With MACE-MPA-0 (machine-learned potential), we obtain for S2SeSn4Te (#12) a bulk modulus of 47 GPa.
When PW (MnP type, Pnma) at ambient pressure is measured, the density is 12.06 g/cm³ (direct density measurement). Calculations on PW (#187) (at a pressure of 10 GPa) with DFT-PBE yield a lattice constant a of 3.193 Å, a lattice constant c of 3.191 Å, a density of 12.66 g/cm³, a mean distance to the nearest neighbour of 2.438 Å and a shortest distance from W to another atom of 2.438 Å.
With DFT-PBE, we obtain for AuCuMn2Sb2 (#8) (uniaxially strained by +0.5% along [001]) a longest distance from Mn to its first shell of neighbours of 3.278 Å and a mean transverse strain of -0.189 %.
With rev-vdW-DF2, we obtain for an isolated sheet of Se2W (lattice fixed to that of WS2) an ionization energy of 5.07 eV.
With PBE+U, we obtain for Ba2FeTl2O6 (I4/mmm) a net magnetic moment of 0.35 μB/atom.
With DFT-PBE, we obtain for HfNbO6Pb2 (#123) ((100) biaxial strain, ε = +1.5%) a volume of 14.2 Å³/atom.
With MACE-MPA-0 (machine-learned potential), we obtain for Co3Cu3Pt2 (#99) (sheared by +3.6% between the [001] and [110] axes) an energy relative to the unstrained cell of 5.234 meV/atom and a shear stress of 3.662 GPa.
With PW91+U, we obtain for LaN2Y (#187) (at a pressure of 5 GPa) a volume of 18.7 Å³/atom.
Calculations on a sheet of NbS2 (-3% uniaxial strain in its plane, at right angles to a shortest lattice vector) with DFT-PBE yield a mean distance to the nearest neighbour of 2.461 Å, a height between the outermost atoms of 3.139 Å, a shortest distance from S to its first shell of neighbours of 2.461 Å, a longest distance from S to its first shell of neighbours of 2.483 Å and a transverse strain in the plane of 1.367 %.
With DFT-PBEsol, we obtain for Co3Pd2 (#139) (spin polarization neglected) a volume of 11.8 Å³/atom.
In experiments on Fe3Si (Fm-3m), the ordered moment is 2.2 μB (DO3, for Fe, B site). Calculations on gupeiite (Fe3Si) with DFT-PBE yield a density of states within about 0.2 eV of the Fermi level of 0.700 states/eV per atom, a mean Fermi velocity of 2.833 10⁵ m/s, a spin polarisation near the Fermi level of -20.57 % and a largest spin moment on one atom of 2.582 μB.
Calculations on alpha-SeSn with rev-vdW-DF2 yield a mean electron effective mass of 0.14 m_e.
Calculations on NbCrN2 (P-6m2) with MACE-MPA-0 (machine-learned potential) yield a bulk modulus of 274 GPa.
Calculations on CdGeN2 (#160) with MACE-MPA-0 (machine-learned potential) yield a lowest optical phonon at the zone centre (negative if imaginary) of 63.02 cm⁻¹.
Calculations on ThCr2Si2-type As2BaRu2 (#139) with DFT-PBEsol yield a resistivity times mean free path, ρλ (along c) of 31.66 10⁻¹⁶ Ω m².
Calculations on Cl3HgLi (#221) with DFT-r2SCAN yield a density of 3.604 g/cm³, a mean distance to the nearest neighbour of 2.842 Å, a lattice constant a of 5.249 Å and a mean distance from the Li site to its 12 nearest neighbours of 3.712 Å.